Calculated properties

When the (100) surface of BaNH in Ibam is calculated with r2SCAN+rVV10, the surface energy per unit area is 0.32 J/m².